| Compound | Space group | Case | Theory | Remark | Result | observed |
|---|---|---|---|---|---|---|
| Cu2Mg2Hg3CdGa2Te10 | #5 | - | HSE06 hybrid DFT | - | calculated VBM–CBM gap 1.2 eV | - |
| Bi2O3 | #227 | - | r2SCAN meta-GGA | - | theoretical density 8.54 g cm⁻³; energy above the lowest-energy combination of other phases 36 meV per atom; cohesive energy (E_coh) 3.86 eV per atom | Bi2O3 (P21/c): cohesive energy 1735.6 kJ/mol, or 3.5977 eV per atom (298.15 K, enthalpy of atomisation at 298 K); Bi2O3 (α (bismite), P21/c): density 9.371 g/cm³ (298 K, X-ray density) |
| Sc2RuGe | #216 | temperature: 300 | HSE06 hybrid DFT | - | c-axis lattice thermal conductivity at room temperature from the Boltzmann transport equation with HSE06 1.75 W m-1 K-1; Δκ_L/κ_L from natural to isotopically pure composition (HSE06, 300 K) 0.4 % | - |
| HgPt2O6 | #58 | - | GGA-PBEsol | - | theoretical density 11.10 g cm⁻³; density of states at the Fermi energy 0.72 per eV per atom | - |
| BaSr2BiF4 | P4mm | - | r2SCAN meta-GGA | - | variation of reflectance R with polarisation at 633 nm 58 points; ⟨ε_2^inter⟩ (λ = 800–2500 nm) 0.0; ⟨σ_abs⟩/V over the 700–1350 nm band for a small sphere in H₂O 39.0 μm² per μm³; ⟨σ_abs⟩/V over the 400–700 nm band for a small sphere in H₂O 3.9 μm² per μm³ | - |
| Ca4LaBiTa2O12 | #146 | - | r2SCAN meta-GGA | - | theoretical density 6.30 g cm⁻³; energy above the lowest-energy combination of other phases 40 meV per atom; cohesive energy (E_coh) 6.33 eV per atom | - |
| Mg(XeF2)2(AsF6)2 | #55 | - | the static χ⁽²⁾, static, by perturbation theory | - | maximum static SHG coefficient for parallel polarizations 0.00 pm/V; powder-averaged static SHG coefficient 0.00 pm/V | - |
| Cs2AlTi2BO8 | Pna21 | - | r2SCAN meta-GGA | - | calculated direct band gap 4.55 eV | - |
| RaInO3 | #221 | - | r2SCAN, quasi-harmonic to first order | - | mean linear thermal expansion coefficient at room temperature from r2SCAN 13.5 10⁻⁶/K; r2SCAN average linear TEC in the range 300–1000 K 15.0 10⁻⁶/K; Grüneisen γ (300 K, r²SCAN) 1.88; isochoric temperature derivative of pressure at room temperature from r2SCAN 4.46 MPa/K | - |
| YTiRuO6 | #12 | - | HSE06 hybrid DFT | - | calculated VBM–CBM gap 2.7 eV | - |
| AgAuHg | #40 | - | r2SCAN+rVV10 | - | average volume per atom 18 A^3/atom | - |
| Cr2Co4Ga7 | #166 | - | r2SCAN meta-GGA | - | theoretical density 8.06 g cm⁻³; energy above the lowest-energy combination of other phases 12 meV per atom; cohesive energy (E_coh) 3.68 eV per atom; density of states at the Fermi energy 0.38 per eV per atom | - |
| CuAlO2(110) surface | #33 | - | r2SCAN meta-GGA | may be polar | surface energy 1.1 J/m² | - |
| CsI2Cl5(112) surface | #2 | - | r2SCAN+rVV10 | - | surface energy 0.2 J/m² | - |
| BaTi2O5 | #63 | - | r2SCAN meta-GGA | - | net magnetization 0.0 μB/atom | - |
| chalcopyrite MgSnP2 | - | bands: hse06, direction: fastest, kelvin: 600, field: 100, length: 50, height: 0.6 | ensemble Monte Carlo (on r2SCAN's valleys corrected by HSE06, with an input set by hand) | with an input chosen by hand | peak drift velocity v_p of electrons at 600 K 1.10 10⁷ cm/s; field E at which electron v_d reaches 90% of v_max at 600 K 27 kV/cm; field E_p at the maximum of the 600 K electron velocity-field curve 38 kV/cm; relative decrease in electron velocity between the peak-velocity field and twice that field at 600 K 33 %; electron drift velocity at 100 kV/cm and 600 K 0.59 10⁷ cm/s; average carrier energy for electrons at 600 K under a 100 kV/cm applied field 0.562 eV | - |